Calculated properties

- WCr in Imma, (001) surface, 8.5 Å film: BLYP (remark: doubtful: it includes the strain energy of another functional's geometry) surface energy 2.49 J m⁻²
- Rb2Ba3Cu2Sb2S10 in C2/m, neutral interstitial hydrogen atom, 38 atoms/cell: HSEsol calculated largest eigenvalue gap in the neighborhood of the Fermi level 1.771 eV, calculated gap between the highest occupied and lowest unoccupied levels 0.318 eV, total spin moment per cell 1 μB, largest on-site spin moment 0.169 μB
- (11-20)-oriented Sc4Pd2AuIn surface in R-3m, 9.5 Å thin film: hybrid DFT (HSE06) E_vac − EF 3.64 eV
- BiAs7Se12 in Pm: DFT (PBEsol) ΔHf -0.13 eV/atom
- Cd4SSe3 in Amm2: MACE-MPA-0 (machine-learned potential) ΔHf -0.63 eV/atom
- (10-10)-oriented Mg3RuPd2Sn3 surface in P-62m, 6.6 Å thin film: DFT (PBEsol) surface energy 1.15 J m⁻²
- FeCr2Se4 in C2/m: MACE-MPA-0 (machine-learned potential) cell volume per atom 19.2 A^3/atom
- VPd in P4/nmm: DFT (PBEsol) cell volume per atom 13.8 A^3/atom
- famatinite-type Cu3AsSe4, antimony atom occupying a copper lattice site (site 2 of 2), substituted fraction x = 1/12: optPBE-vdW ΔE_sub 0.82 eV
- Mg2AuAg in Fm-3m: EAM (force field) cell volume per atom 19.4 A^3/atom
- ScGa2AlO6 in C2/c: DFT (r2SCAN) cell volume per atom 10.7 A^3/atom
- Bi3Sb9Se10Cl2Te6 in P1, near configuration: OFR2 (remark: doubtful: it includes the strain energy of another functional's geometry) pair interaction energy (negative = attractive) -0.140 eV
- CaHf5Al2N2 in P-1, two widely spaced dopants: mBEEF DOS near EF (about ±0.4 eV) 0.532 states/eV per atom
- InGa2As2Sb in P1: DFT (r2SCAN) cell volume per atom 26.5 A^3/atom
- MoPtNi2 in I4/mmm: mBEEF DOS near EF (about ±0.2 eV) 0.737 states/eV per atom, mean carrier speed at the Fermi energy 3.639 10⁵ m/s
- half-Heusler MgPdSb: r²SCAN+SOC DOS near EF (about ±0.4 eV) 0.382 states/eV per atom
- MgTi3N in R-3m, zirconium atom occupying a titanium lattice site, substituted fraction x = 1/21: DFT (PBEsol) ΔE_sub 0.17 eV
- VPt3S4Se4 in Pm, atomically thin sheet, layer number N = 1: rVV10 magnetic moment 0.08 μ_B/atom
- (101)-oriented Fe3B2 surface in P4/mbm, 6.3 Å thin film: hybrid DFT (HSE06) DOS near EF (about ±0.2 eV) 0.231 states/eV per atom, spin polarization ratio near the Fermi energy -11.64 %, largest on-site spin moment 3.049 μB
- RuIr3 in Pm-3m: DFT (r2SCAN) cell volume per atom 14.0 A^3/atom
- Pt2SnSb3 in Pm, Pb substituting for Sb (site 3 of 3), 8.33% Pb: DFT (r2SCAN) lattice parameter a 5.416 Å, b lattice parameter 3.966 Å, unit-cell parameter c 6.650 Å, average distance from the dopant site to its 4 nearest neighbors 2.813 Å, relative change in volume per atom 0.593 %
- Ba3Sr2Sb3 in P63/mcm, neutral Sb vacancy, 32-atom cell: HSEsol DOS near EF (about ±0.4 eV) 0.412 states/eV per atom
- LiNbO3-type MgTiO3, cadmium atom occupying a titanium lattice site, substituted fraction x = 1/8: optPBE-vdW strong optical absorption onset E_onset at 10 μm⁻¹ 0.536 eV, reflectance at 589 nm 12.31 %, refractive index n (λ = 589 nm) 2.077, imaginary refractive index (589 nm) 0.080, refractive index n (λ = 193 nm) 2.275, imaginary refractive index (193 nm) 1.326
- LaRh in P21/m: DFT (r2SCAN) DOS near EF (about ±0.4 eV) 0.460 states/eV per atom, modulus of rigidity (Hill average) 19.12 GPa, modulus of elasticity (Hill average) 53.10 GPa, Poisson's ratio νH in the Hill approximation 0.389, speed of sound (longitudinal, polycrystalline) 3.513 km/s, polycrystalline transverse sound velocity 1.500 km/s